Calculated properties

| compound | space group | case | functional | remark | result |
|---|---|---|---|---|---|
| diamond-cubic germanium | Fd-3m | Ni_{i} diffusion, path: the lowest for long-range travel, charge 0 | GGA-PBEsol | an unconfirmed saddle; the same calculation in r2SCAN missed its lab check | migration volume (positive if pressure raises the barrier) -3.4 Å3; dE_m/dε for in-plane biaxial strain, (001) plane (ε > 0 in tension, min. over orientations) 16 meV/%; strain derivative of the migration barrier for biaxial strain in the (001) plane (tensile positive), maximum over orientations 18 meV/%; minimum strain derivative of the migration barrier over orientations, uniaxial stress along [110] (tensile strain positive) -6 meV/%; upper limit over orientations of the slope of hopping barrier versus tensile strain, uniaxial loading along [110] 22 meV/% |
| (101)-oriented α-cristobalite SiO2 with a single-silanol surface concentration of 4.9 × 10¹⁴ cm⁻² | - | C atom (in C12H34HfN4; bonded to 3 H and C; one of 4 alike) of reacted Hf(NEtMe)4 (turned into C12H34HfN4 (with H2 from the slab, on O)), coverage = 0.61/nm2 | r2SCAN on r2SCAN+rVV10 geometries | other products may be lower | Bader effective charge of carbon in the ground state 0.04 e; atoms-in-molecules (AIM) charge on C with the core vacancy present and its charge counted -1.08 e; increase in the adsorbate's Bader electron population with the core hole (an overestimate of the charge transfer) 0.08; spread of initial-state C 1s binding-energy shifts over like sites (maximum minus minimum) 0.38 eV |
| gaseous ZrCl(NH2)3 | - | name: triamidochlorozirconium | ωB97X-D3(BJ) | - | zero-point energy 2.054 eV |
| surface reaction Al(N(CH3)2)(CH3)2(ads) → Al(CH3)2(ads) + N(CH3)2(ads) on Al3Sc(111), Al/Sc-terminated | - | - | rev-vdW-DF2 | - | TS Al···N distance (bond cleavage) 2.83 Å; ν‡ (magnitude of the imaginary frequency, fixed slab) 112 cm^-1; Bader charge on the adsorbate in the transition state (net) -0.97 e; ZPE correction to the forward barrier -0.06 eV |
| nickel disilicide (NiSi2) | Fm-3m | free-standing (100) slab, 0.45 nm thick,, atomic layers: 3, termination: Si on both faces | r²SCAN | - | optimized spacing between layers 1 and 2, counted from the top surface 1.355 Å; optimized spacing between layers 2 and 3, counted from the top surface 1.355 Å |
| zinc blende SiGe | F-43m | hydrogen at an interstitial site, an ordered alloy, charge 0, spin 1/2, about C3v symmetry, nucleus: Si with 1 H at 1.58 Å and 4 Ge at 2.39 to 2.75 Å, 2.75 Å from the atom with the most spin | DD-PBE0 on HSE06 geometries | this charge is never the stable one; probably depends on the cell's size; sensitive to the k-mesh | spin density integrated over the atom's Voronoi cell 0.027 electrons |
| tantalum carbide (TaC) | Fm-3m | Al in solid solution, chemical potentials bounded by the elemental phases or spontaneous vacancy formation, competing compounds not considered | r²SCAN | this method missed its lab check | equilibrium Ea for Ta-vacancy-assisted diffusion from the ground-state site, Ta-rich 7.69 eV; equilibrium Ea for C-vacancy-assisted diffusion from the ground-state site, Ta-rich 6.78 eV; equilibrium Ea for Ta-vacancy-assisted diffusion from the ground-state site, C-rich 7.06 eV; equilibrium Ea for C-vacancy-assisted diffusion from the ground-state site, C-rich 8.67 eV |
| Ni(110) surface carrying 5.9 adsorbed hydrogen atoms per nm², with no termination before adsorption | - | reaction 1/2 H2(g) → H(surface), lateral cell area of 0.68 nm² | r2SCAN+rVV10 | this method missed its lab check; its electronic state is in doubt | average reaction energy from zero to this coverage -0.52 eV; mean ΔE_rxn from 2.9 nm⁻² up to this coverage -0.54 eV |